DFT results

| formula | system | functional | remark | result |
|---|---|---|---|---|
| pristine W(110) | tetrakis(dimethylamido)hafnium adsorbed on a full inhibitor layer of butyltrihydroxysilane (bound by Si(nBu)(OH)3 → SiC4H11O3* + ½ H2; 5.4 per nm²), less one molecule per cell,, simulation cell cross-section 1.48 nm² | transition-state theory on optB88-vdW//r2SCAN+rVV10 | not checked against measurements; the reference layer relaxed to a lower form; with estimated vibrations | log10 k_des (k_des in s⁻¹) for desorption of the intact molecule at 150 °C 10.6; log10 k_des (k_des in s⁻¹) for desorption of the intact molecule at 250 °C 12.2 |
| pristine Pt(111) | reaction Ru(EtCp)(dmpd) → Ru(EtCp)* + dmpd* (Ru(EtCp)(dmpd) = (2,4-dimethylpentadienyl)(ethylcyclopentadienyl)ruthenium), simulation cell cross-section 1.07 nm² | rev-vdW-DF2//r2SCAN+rVV10 | not checked against measurements; its electronic state is in doubt | adsorbed-product state energy with respect to the isolated reactants -2.72 eV |
| amorphous HfO2 surface with an OH density of 6.7 nm⁻² | reaction Hf(NMe2)4 → HfC8H24N4(H)* (in which the surface's O-H bond parts, with what it took from the surface in brackets; Hf(NMe2)4 = tetrakis(dimethylamido)hafnium) at a full inhibitor layer of octylphosphonic acid (bound by OctPO3H2 + OH* → PC8H17O3* + H* + H2O; 5.0 per nm²), 1.19 nm² supercell, gas pressure 10 Pa | transition-state theory on HSE06-D3(BJ)//r2SCAN+rVV10 | not checked against measurements; from a constrained structure, not a true saddle; one patch of a glass that a learned potential made; the final products' energy is unknown; the reference layer relaxed to a lower form; with estimated vibrations | log10(net TOF / s⁻¹) at 150 °C, without competing reactions -121.9; log10(net TOF / s⁻¹) at 250 °C, without competing reactions -99.7; log10(net TOF / s⁻¹) at 350 °C, without competing reactions -84.5 |
| bare Cu(111) | reaction Ru(acac)3 → Ru(acac)2* + acac* (Ru(acac)3 = tris(acetylacetonato)ruthenium), 1.48 nm² cell | r2SCAN+rVV10 | this method missed its lab check on barriers; a lower, reacted state exists; the saddle may be that of another motion | activation energy from the adsorbed state 0.40 eV |
| amorphous Al2O3 surface with an OH density of 7.2 nm⁻² | reaction Mo(CO)6 → Mo(CO)5* + CO at a full inhibitor layer of octylphosphonic acid (bound by OctPO3H2 → OctPO3H2*; 4.5 per nm²), 1.11 nm² supercell, gas pressure 10 Pa | transition-state theory on r2SCAN+rVV10 | not checked against measurements; a structure isn't fully relaxed; from a constrained structure, not a true saddle; one patch of a glass that a learned potential made; the reference layer relaxed to a lower form; the slab has a lower form; with estimated vibrations | log10 of the forward prefactor in s⁻¹ at 250 °C, with the adsorbed state as the initial state 12.3; common logarithm of the forward reaction rate coefficient (per second, from the adsorbed state) at 250 °C -50.8 |
| wz-CoO(0001) with 5.7 bridging OH nm⁻², as a model of the native oxide on cobalt | tetrakis(dimethylamido)hafnium adsorbed on a full inhibitor layer of ethanol (bound by EtOH + OH* → C2H5O* + H2O; 5.7 per nm²), less one molecule per cell,, simulation cell cross-section 1.40 nm² | transition-state theory on HSE06-D3(BJ)//r2SCAN+rVV10 | not checked against measurements; with estimated vibrations | log10 k_des (k_des in s⁻¹) for desorption of the intact molecule at 150 °C 11.8 |
| Mo native oxide, modeled as a-MoO3 with 4.1 OH/nm² | reaction C6H11* + H2O → C6H12O + H* at a full inhibitor layer of 3-hexyne (bound by hexyne + H* → C6H11*; 2.7 per nm²), simulation cell cross-section 1.46 nm² | rev-vdW-DF2//r2SCAN+rVV10 | r2SCAN+rVV10 missed its lab check on layers' densities and losses; one patch of a glass that a learned potential made | ΔE_rxn (separated reactants → separated products) 0.58 eV |
| TiN(111) with a full O overlayer on the next-layer N sites, a third of it H-terminated, carrying O-MoF5* from MoF6 + O-H* → O-MoF5* + HF | reaction MoF5* + H2 → MoHF4* + HF, simulation cell cross-section 0.93 nm² | r2SCAN+rVV10 | - | qB(reacting Mo, TS) from Bader charge analysis 2.65 e; qB(reacting F, TS) from Bader charge analysis -0.64 e |
| Si0.5Ge0.5(100), with OH on each dimer's Si and H on its Ge, on alternate sides of the row | reaction O-H* + HfCl4 → O-HfCl3* + HCl, 1.22 nm² cell, gas at 10 Pa | transition-state theory on optB88-vdW//r2SCAN+rVV10 | not checked against measurements; one random arrangement of the alloy | Ea,des of the gaseous product at 250 °C (Arrhenius) 0.41 eV; base-10 logarithm of the product desorption rate constant in s⁻¹ at 250 °C 11.7 |
| Si(100)-(2×1):OH,H (one pair per dimer, OH confined to one side of the dimer row) | reaction O-H* + Ru(tmm)(CO)3 → O-Ru(CO)3(tmm·H)* (Ru(tmm)(CO)3 = tricarbonyl(trimethylenemethane)ruthenium), simulation cell cross-section 1.18 nm² | r2SCAN+rVV10 | - | newly formed H-C bond length in the product 1.09 angstrom; newly formed Ru-O bond length in the product 2.08 angstrom |
| pristine Mo(110) | reaction Mo(MeCp)(CO)2(NO) → O* + C8H7MoNO2* (Mo(MeCp)(CO)2(NO) = dicarbonyl(methylcyclopentadienyl)(nitrosyl)molybdenum) at a full inhibitor layer of aniline (bound by aniline → C6H6N* + ½ H2; 2.6 per nm²), less one molecule per cell,, simulation cell cross-section 1.54 nm² | optB88-vdW//r2SCAN+rVV10 | not checked against measurements | transition-state level, with the zero of energy at the separated reactants -5.59 eV; activation energy from the adsorbed state 0.01 eV; ΔETS = ETS(with inhibitor) − ETS(without inhibitor), best site on each surface 0.39 eV; adsorbed-product state energy with respect to the isolated reactants -8.95 eV |
| amorphous WO3 slab with a surface OH density of 4.1 per nm², modeling the native oxide on tungsten | MoCl5 adsorbed on a full inhibitor layer of ethanol (bound by EtOH + OH* → C2H5O* + H2O; 3.4 per nm²), simulation cell cross-section 1.46 nm² | r2SCAN+rVV10 | one patch of a glass that a learned potential made | nearest-neighbour distance from the molecule's Mo to surface O 2.16 angstrom; Δz of the precursor's Mo from the undisturbed layer's top heavy atom, positive above it -0.1 angstrom; Bader net charge of the adsorbate -0.09 e |